According to DFT-PBEsol, the point defect Zn_Ga (site 1 of 2) in SrGa4O7 [C2/c] (substituted fraction x = 1/8) has a substitutional energy of 3.21 eV. According to hybrid DFT (HSE06), the point defect Co_Ru (14-fold site) in Ru3AuAl4 [Pmmm] (substituted fraction x = 1/12) has a substitutional energy of 1.37 eV. At the r2SCAN+SOC level, the point defect Rb_Ba (6-fold site) in Ba2Ca2PBiO [I4mm] (substituted fraction x = 1/10) (remark: doubtful: it includes the strain energy of another functional's geometry) shows a substitutional energy of 1.69 eV. At the DFT (r2SCAN) level, the point defect Zn_Al in NiAl (nickel monoaluminide) [I41/amd] (substituted fraction x = 1/18) shows a substitutional energy of 0.79 eV. According to r2SCAN+D4, In substituting for Hg in HgAt2 [P42/nmc] (1 in 8) has a substitutional energy of -0.15 eV. At the DFT-PBEsol level, the point defect Sb_S (site 3 of 6) in ordered Hg0.5Zn0.5S0.75Te0.25 [Pm] (substituted fraction x = 1/12) (remark: doubtful) shows a substitutional energy of 1.34 eV. At the optB88-vdW level, the point defect Cl_Se in Cu3AsSe4 [I-42m] (substituted fraction x = 1/16) (remark: doubtful: it includes the strain energy of another functional's geometry) shows a substitutional energy of -1.06 eV. At the SevenNet-l3i5 (machine-learned potential) level, the point defect Ge_Al in ordered In0.5Ga0.25Al0.25As [R3m] (substituted fraction x = 1/4) shows a substitutional energy of 1.15 eV.